DFT results

## Cs4TlCl5 in I4, +1.2% uniaxial strain along [100]
LDA results
energy relative to the unstrained cell: 0.405 meV/atom
uniaxial stress, positive in tension: 0.303 GPa

## InGa2TeSe2 in P3m1, +1.2% biaxial strain in the (0001) plane
r2SCAN+D3(BJ) results
energy relative to the unstrained cell: 2.407 meV/atom
mean in-plane stress, positive in tension: 1.117 GPa

## hcp magnesium, -3.6% [112̄0] uniaxial strain, lateral dimensions fixed
MS-B86bl results
remark: doubtful
energy relative to the unstrained cell: 7.047 meV/atom

## rhombohedral In₃Ga₂AsSb₄ in R3m, -0.75% [0001] uniaxial strain
SOGGA results
energy relative to the unstrained cell: 0.452 meV/atom
uniaxial stress, positive in tension: -0.594 GPa

## LuTaS4 in C2/c, +0.5% uniaxial strain along [001]
PBEsol results
energy relative to the unstrained cell: 0.205 meV/atom
uniaxial stress, positive in tension: 0.650 GPa

## monoclinic In₂Ga₂AsP₂Sb in P2, under biaxial strain of +1% in the (100) plane
PBEsol results
energy relative to the unstrained cell: 1.413 meV/atom
mean in-plane stress, positive in tension: 0.885 GPa

## orthorhombic Si₇C in Pmm2, -2.4% [010] uniaxial strain
LDA results
energy relative to the unstrained cell: 6.181 meV/atom
uniaxial stress, positive in tension: -4.865 GPa

## Ta2Co3Cu in R-3m, +4.5% shear strain between [0001] and [1-100]
EAM (force field) results
energy relative to the unstrained cell: 5.334 meV/atom
shear stress: 2.911 GPa

## CuAuSn in I4/mmm, +4.5% uniaxial strain along [110]
r²SCAN results
remark: doubtful
energy relative to the unstrained cell: 6.320 meV/atom

## cubic Sn₃InO in Pm3̄m, under biaxial strain of -2% in the (001) plane
SevenNet-l3i5 (machine-learned potential) results
energy relative to the unstrained cell: 2.234 meV/atom
mean in-plane stress, positive in tension: -0.872 GPa

## trigonal HfZrTiS₆ in P3m1, +1.5% [112̄0] uniaxial strain, lateral dimensions fixed
r2SCAN+D3(BJ) results
energy relative to the unstrained cell: 2.169 meV/atom
uniaxial stress, positive in tension: 2.131 GPa

## monoclinic InGaS₂Se in Cm, under biaxial strain of +2.25% in the (001) plane
r²SCAN results
energy relative to the unstrained cell: 4.900 meV/atom
mean in-plane stress, positive in tension: 1.345 GPa

## orthorhombic ordered Hg₀.₅Zn₀.₅S in Pna2₁, ε_biax = +2% in the (001) plane, all other strains zero
r²SCAN results
energy relative to the unstrained cell: 8.334 meV/atom
mean in-plane stress, positive in tension: 2.845 GPa

## zinc-blende cadmium telluride, +1% [001] uniaxial strain
PET-OMat-S (machine-learned potential) results
energy relative to the unstrained cell: 0.276 meV/atom
uniaxial stress, positive in tension: 0.229 GPa

## Cu3TaS3Te in R3m, +3.38% shear strain between [0001] and [1-100]
TM results
energy relative to the unstrained cell: 2.508 meV/atom
shear stress: 1.196 GPa

## CuSi2P3 in Imm2, -1% biaxial strain in the (100) plane
PBEsol results
energy relative to the unstrained cell: 2.389 meV/atom
mean in-plane stress, positive in tension: -2.131 GPa

## rhombohedral ordered Si₀.₅Ge₀.₅ in R3̄m, under biaxial strain of +2% in the (112̄0) plane
PBEsol results
energy relative to the unstrained cell: 9.491 meV/atom
mean in-plane stress, positive in tension: 3.470 GPa

## YScN2 in Pmmn, +0.75% biaxial strain in the (001) plane
PBEsol results
energy relative to the unstrained cell: 1.695 meV/atom
mean in-plane stress, positive in tension: 3.068 GPa

## In2GaTe3 in P-3m1, +1% biaxial strain in the (0001) plane
PET-MAD-S 1.6 (machine-learned potential) results
energy relative to the unstrained cell: 1.017 meV/atom
mean in-plane stress, positive in tension: 0.558 GPa

## rhombohedral CdZn₄S₂Te₃ in R3m, under biaxial strain of +0.8% in the (101̄0) plane
Stillinger-Weber (force field) results
energy relative to the unstrained cell: 1.214 meV/atom
mean in-plane stress, positive in tension: 0.925 GPa

## monoclinic MgB₂SeS₃ in Cm, under biaxial strain of +0.75% in the (100) plane
LDA results
energy relative to the unstrained cell: 0.638 meV/atom
mean in-plane stress, positive in tension: 0.878 GPa

## GaAlO2 in R-3m, +2.4% uniaxial strain along [1-100], other dimensions held
PET-MAD-S 1.6 (machine-learned potential) results
energy relative to the unstrained cell: 6.617 meV/atom
uniaxial stress, positive in tension: 8.236 GPa

## Sn2Ge2STe3 in R3m, +3% biaxial strain in the (0001) plane
PET-OMat-S (machine-learned potential) results
energy relative to the unstrained cell: 8.976 meV/atom
mean in-plane stress, positive in tension: 1.642 GPa

## rhombohedral InAlO₃ in R3m, ε_biax = -3.6% in the (112̄0) plane, all other strains zero
r²SCAN results
energy relative to the unstrained cell: 46.31 meV/atom
mean in-plane stress, positive in tension: -19.82 GPa